Computed values

monoclinic niobium molybdenum nitride (NbMo3N4) (C2/m)
functional: PBEsol
volume: 10.0 Å³/atom